Simulation summary

Mn19O20 [I222] by r2SCAN+U => theoretical band gap 0.50 eV
AuCrF<sub>6</sub> [P-1, no. 2] by r2SCAN+U => magnetic moment per atom 0.00 μ_B/atom